Simulation summary

crystal; symmetry; system; theory; remark; E_surf [J/m²]
KGeF3; P2_1/m, monoclinic; (100) face, 13.5 Å film; HSE06; -; 0.14
SrNiF4; Cmc2_1, orthorhombic; (010) face, 21.5 Å film; r²SCAN; not the ground state; 0.45
FrNa2P; Pmmn, orthorhombic; (100) face, 9.9 Å film; SCAN+rVV10; doubtful: it includes the strain energy of another functional's geometry; 0.44
Pd2Ni; I4/mmm; (001) surface, 21.8 Å film; WC; doubtful: it includes the strain energy of another functional's geometry; 1.77
ZrPbO4; I4_1md, tetragonal; (110) face, 7.4 Å film; PBEsol; -; 1.05
Sn3Sb2Se6; P-31m, trigonal; (10-10) face, 12.1 Å film; r²SCAN; doubtful: the cell's symmetry or starting geometry may have kept it from a lower structure; 0.41
In3Se; R-3m, rhombohedral; (11-20) face, 5.9 Å film; HSE06; doubtful: it includes the strain energy of another functional's geometry; 0.28
InSn3Bi; P2_1/m, monoclinic; (001) face, 8.7 Å film; PBEsol; -; 0.44
Ti3TaCoAl5; P4mm, tetragonal; (110) face, 5.9 Å film; PBEsol; -; 2.06
Pd8AuZn2; C2/m; (001) surface, 17.8 Å film; PET-OMat-S (machine-learned potential); -; 1.49
K2AgAuS2; C2/m, monoclinic; (100) face, 12.1 Å film; HSE06; -; 0.18
RhCo; I41/amd; (001) surface, 12.9 Å film; r²SCAN; doubtful; 2.26